DFT results

r²SCAN run on As2 Cu2 O4 Te2 Y1 in C2/m finished: states at the Fermi level = 0.18 per eV per atom
r²SCAN run on Cs2KInH6 in Fm-3m finished: electrons per atom (filled shells, In 5p) = 2.0, band centre from the valence band top (filled shells, In 5p) = -2.27 eV, electrons per atom (filled shells, H 1s) = 1.4, band centre from the valence band top (filled shells, H 1s) = -1.54 eV
r²SCAN run on Ba1 In4 Ir1 in Pmma finished: interband ε2 (3 eV) = 13, interband ε2 (5 eV) = 6.8
r²SCAN run on Cr1 Na2 Se3 in C2/m finished: states at the Fermi level per eV per atom of its element (Cr 3d) = 0.39, states at the Fermi level per eV per atom of its element (Se 4p) = 0.50
r²SCAN run on O8 Pa1 Sc1 Ti2 in I-4 finished: volume = 11 Å³/atom
HSE run on Co2 Fe1 O4 in Imma finished: calculated least direct gap = 2.56 eV
r²SCAN run on Ta5Rh in P4/mmm finished: energy of formation = -0.2 eV/atom
r²SCAN run on Ge1 Ni1 Ru1 V1 in I-4m2 finished: Curie temperature = 139 K, mean field temperature = 159 K, Curie Weiss temperature = 159 K, magnon bandwidth = 111 meV